{"compound": "monoclinic CrXeF6", "space_group": "P2_1/c, monoclinic", "method": "r2SCAN+U+rVV10", "ΔHf [eV atom⁻¹]": -1.88}
{"compound": "rhombohedral Sn4Sb3", "space_group": "R-3m, rhombohedral", "method": "r2SCAN+rVV10", "second-order elastic constant C11 [GPa]": 90.6, "second-order elastic constant C12 [GPa]": 27.4, "second-order elastic constant C13 [GPa]": 32.1, "second-order elastic constant C33 [GPa]": 72.7, "second-order elastic constant C44 [GPa]": 36.7, "second-order elastic constant C14 [GPa]": 12.0}
{"compound": "Ta3Mo2Cr", "space_group": "Cmmm", "method": "r2SCAN", "average Bader volume of Ta [Å3]": 15.9, "average Bader volume of Mo [Å3]": 17.8, "average Bader volume of Cr [Å3]": 13.8}
{"compound": "tetragonal SnZnPdIr", "space_group": "I-4m2, tetragonal", "method": "r2SCAN", "Ir 5d electron count per atom (filled states)": 8.4, "EF-referenced center of mass of the occupied Ir 5d partial DOS [eV]": -2.91, "Pd 4d electron count per atom (filled states)": 9.4, "EF-referenced center of mass of the occupied Pd 4d partial DOS [eV]": -3.85, "Zn 3d electron count per atom (filled states)": 10, "EF-referenced center of mass of the occupied Zn 3d partial DOS [eV]": -7.89}
{"compound": "ScIrPdSn", "space_group": "F-43m", "method": "r2SCAN", "ΔHf [eV atom⁻¹]": -0.78}
{"compound": "tetragonal Ni2ScGe3", "space_group": "I4/mmm, tetragonal", "method": "r2SCAN", "real part of the dielectric function at 633 nm": 2.1, "imaginary permittivity ε″ at 633 nm": 20}
{"compound": "triclinic In2I2Br", "space_group": "P1, triclinic", "method": "r2SCAN+rVV10", "average net Bader charge per In atom [e]": 0.82, "average net Bader charge per I atom [e]": -0.52, "average net Bader charge per Br atom [e]": -0.59}
{"compound": "rhombohedral SnMnAg2Cl6", "space_group": "R-3, rhombohedral", "method": "r2SCAN+U+rVV10", "volume per atom [Å³ per atom]": 24.9}
{"compound": "monoclinic NbZrCa2N4", "space_group": "P2/m, monoclinic", "method": "r2SCAN", "ΔHf [eV atom⁻¹]": -1.57}
{"compound": "tetragonal InNi2Nb2", "space_group": "P4_2/mnm, tetragonal", "method": "r2SCAN", "L* (CIELAB colour)": 80, "redness (a*)": 1, "color parameter b*": 2, "C*": 2}
{"compound": "tetragonal BiAl3Pd12", "space_group": "P4/mmm, tetragonal", "method": "r2SCAN", "absorptive part ε2 of the interband dielectric function averaged from 800 to 2500 nm": 38}
{"compound": "monoclinic AmK2Cl8", "space_group": "C2/m, monoclinic", "method": "r2SCAN+rVV10", "m*h (12° off [101]) [m0]": 2.1, "m*h (6° off [10−1]) [m0]": 11, "b-axis hole effective mass [m0]": 12}